{"compound": "Ga2PdLaSi", "space_group": "I4mm, #107", "method": "MACE-MPA-0 (machine-learned potential)", "lowest zone-centre optic mode frequency (negative when imaginary) [cm⁻¹]": 84.87}
{"compound": "GaV", "space_group": "Cmcm, #63", "system": "(001) plane strained biaxially by -1.5%", "method": "PBEsol", "electronic density of states near the Fermi level (within about 0.2 eV) [states/eV per atom]": 0.515, "average Fermi velocity [10⁵ m/s]": 2.848, "E_strained − E_unstrained [meV/atom]": 4.865, "half-trace of the in-plane stress tensor (compression negative) [GPa]": -4.022}
{"compound": "NiLiPd6Pt4", "space_group": "I4/mmm, #139", "method": "LDA", "electronic density of states near the Fermi level (within about 0.4 eV) [states/eV per atom]": 1.460, "spin polarization near the Fermi level [%]": -9.25, "maximum spin magnetic moment on a single atom [Bohr magnetons]": 0.644}
{"compound": "CsKIn2Cl6", "space_group": "R3", "method": "PBEsol", "ΔEf [eV per atom]": -1.48}